gas-phase Ti(N(CH3)2)4 + HI → Ti(N(CH3)2)3I + HN(CH3)2 by ωB97X-D3(BJ) → ΔSr(T = 298 K, P = 1 bar) 13.6 J/(mol K), ZPE correction to ΔH_rxn 19.9 kJ mol⁻¹
alpha-Al2O3 (space group R-3c), La on Al's site next to Mg on Al's site, charge -1 by DFT-r2SCAN → Bader charge of one O atom 2.7 Å from the defect center (higher value of the 2 types at that distance) -1.58 e, avg. Bader charge (2 O sites, 2.9 Å from defect center) -1.64 e, Bader charge of one O atom 3.4 Å from the defect center (lower value of the 2 types at that distance) -1.66 e, Bader charge of one O atom 3.4 Å from the defect center (higher value of the 2 types at that distance) -1.58 e, Q_O (Bader, single atom at r = 3.5 Å from the defect centre) -1.63 e, Q_O (Bader, single atom at r = 4.0 Å from the defect centre) -1.63 e
bare α-quartz SiO2(0001), closed by siloxane bridges, one impact of a neutral 50 eV Ar atom, incident along the normal, on a line that passes 1.66 Å from O at the top and 1.59 Å from O 0.2 Å below the top, slab at 0 K, at the moment of the greatest force on the projectile by r2SCAN molecular dynamics (remark: the total energy wasn't well conserved; one trajectory, not a mean) → kinetic energy E_kin of the bombarding particle 20.38 eV
aqueous-phase Si–N bond scission by F⁻/NH4⁺ in the SiN_x model cluster SiH(OH)2-NHSiH3, 3 extra explicit H2O, [preassociated etchant] = 1 M, associative mechanism by PBE0-D3(BJ)/SMD//B3LYP-D4 (remark: this method missed its lab check; ωB97M-V's Si-N barriers are far below those from measured etch rates) → free energy of activation ΔG_act (25 °C, max. rise from reactants or any prior minimum) 50.2 kJ mol⁻¹, log10 of the per-bond transition state theory rate in s⁻¹ at 25 °C with 1 M preformed etchant complex 4.0
O-deficient orthorhombic Pca2_1 HfO2 with uncompensated vacancies on 3.12% of the O sites, in its most stable orientation for a coherent match to the (111) plane of the polar polymorph under 0% biaxial strain, Hf32O62 supercell by DFT (LDA) (remark: not checked against measurements) → theoretical VBM–CBM gap (counting any defect levels) 1.3 eV
parallel bilayer of Bi2SeTe2 in AbCaB AbCaB stacking, stacking written from the bottom layer up, anion sites capitalized by rev-vdW-DF2 (remark: not checked against measurements; sensitive to the choice of valence shells) → energy relative to AbCaB CaBcA stacking 33.32 meV per unit cell, vdW gap d_vdW (atomic plane to atomic plane) 3.136 Å
breakdown of Hf(HBr)NBr3 already adsorbed on Hf/N-terminated HfN(100) into HfNBr3* and HBr* by rev-vdW-DF2 (remark: this method missed its lab check; freeing the products takes more than this barrier; only an estimate, as no saddle converged; a reactant or product has no intact minimum) → activation barrier relative to the adsorbed reactant 0.22 eV
surface reaction H2(a) → 2 H(a) on ruthenium (10-15) precovered with 2.4 ethylbenzene (PhEt) molecules per square nanometre, 1.69 nm² cell, PhEt: ethylbenzene by r2SCAN+rVV10//rev-vdW-DF2 (remark: the same calculation in rev-vdW-DF2 missed its lab check on clean surfaces' barriers; getting through the layer probably has a higher barrier; no saddle, as the path falls straight to the products) → peak energy of the proposed pathway relative to the adsorbed products at infinite separation 1.43 eV, peak energy of the proposed reaction pathway with respect to the gaseous reactant -0.06 eV
orthorhombic ZrO2 (space group Pbca, antipolar), -1% biaxial strain relative to the polar phase's (101) plane, lowest-energy orientation for this phase by HSE06 on r2SCAN+rVV10 geometries (remark: not checked against measurements) → highest occupied level relative to that of the polar Pca2_1 film, aligned at the anions -0.11 eV, conduction band minimum relative to that of the polar Pca21 film (aligned at the anions) -0.12 eV
In-Ga-Zn oxide (amorphous, 5:1:6 metal atomic ratio), In atom (bonded to 5 O; 3.61 Å from the defect) at an O vacancy (charge 0; the missing O was bonded to 2 In and 1 Ga; nearest metals In at 1.6 Å, Ga at 1.7 Å, In at 2.4 Å, Zn at 3.3 Å and In at 3.6 Å) by LAK on r2SCAN geometries (remark: such values missed their lab check, which had only other elements; a learned potential made the glass; it may ionize in a larger cell) → QCC C_Q for In-115 293 MHz
CuAu-I ordered InGaAs2, Be incorporated on the Ga sublattice adjacent to Te incorporated on the As sublattice, In and Ga in alternate (001) planes (the real alloy is mostly random), charge 0, Cs symmetry, local vibrational mode: the 3rd highest of 3 by DFT-r2SCAN → ν_harm 359 cm-1, vibrational wavenumber in the harmonic approximation using a cell with 64 sites and a single k point 359 cm-1
dissociation of adsorbed SiH3Cl into adsorbed SiH3 and adsorbed Cl on Si-terminated MnP-type RhSi(011) (axes b < a < c) precovered with 12.6 Si atoms/nm², 1.58 nm² of surface per periodic cell by harmonic transition-state theory on r2SCAN+rVV10//rev-vdW-DF2 (remark: the same calculation in rev-vdW-DF2 missed its lab check on clean surfaces' barriers; the search may have missed a lower arrangement of the layer) → log10(kf/s⁻¹) at 200 °C 6.7, log10(kf/s⁻¹) at 300 °C 7.6, log10(kf/s⁻¹) at 400 °C 8.1, log10 of the probability of reaction per surface impingement from the gas at 300 °C -4.6
MgO with a hydroxylated (111) face carrying bridging OH at an areal density of 13.1 nm⁻², C atom (in C6H18HfN3; bonded to 3 H and N; one of 6 alike) of the adsorbed product of the step O-H* + Hf(NMe2)4 → O-Hf(NMe2)3* + HNMe2, surface coverage 1.09 nm⁻² by r2SCAN ΔSCF on r2SCAN+rVV10 geometries (remark: not checked against measurements; the product may have lower forms) → C 1s binding-energy shift relative to gas-phase Hf(NMe2)4 (C bonded to 3 H and N), averaged over 8 atoms of this kind -2.70 eV, initial-state contribution to the C 1s core-level binding-energy shift relative to C bonded to 3 H and N in gaseous Hf(NMe2)4, averaged over 8 such atoms -1.79 eV, ΔEFS(C 1s) vs. ⟨C(3 H, N)⟩ over 8 atoms in Hf(NMe2)4(g) -0.91 eV
zirconium trialuminide (space group I4/mmm), D0₂₃ structure, (001)[010] shear, all other stresses relaxed by RPBE → shear stress (true) at 1.4% applied shear strain 1.12 GPa, shear stress (true) at 3.5% applied shear strain 2.79 GPa, shear stress (true) at 7% applied shear strain 5.43 GPa, shear stress (true) at 10.5% applied shear strain 7.73 GPa, shear stress (true) at 14% applied shear strain 9.47 GPa, shear stress (true) at 17.5% applied shear strain 10.7 GPa
the reaction MoBr3* → MoBr2* + Br* on Mo/Si-terminated tetragonal MoSi2(110) by rev-vdW-DF2 (remark: this method missed its lab check; no saddle, and the path may rise further; the top lies below the separated reactants or products) → peak energy of the proposed reaction pathway with respect to the adsorbed reactant 0.07 eV
Ga-on-Si substitution near the Si3N4/polar GaN interfaces, Si3N4/GaN interface #1 (Ga-polar, (0001)), 5.6 Å on the amorphous Si3N4 side, bonded to 4 N by DFT-r2SCAN (remark: one site in one model; a metastable level in HSE06; the glass itself may hold the carrier; includes a wider rearrangement of the stack; involves a charge at which the stack's own anions bond to each other; its depth differs with its charge; the same calculation in HSE06 missed its lab check) → (+1/0) charge transition level above the VBM of GaN 0.91 eV